YZnAl(10-12) [P63/mmc], outermost layer ZnAl, subsurface 2 Y by r2SCAN -> tensile surface stress averaged over directions 0.8 N/m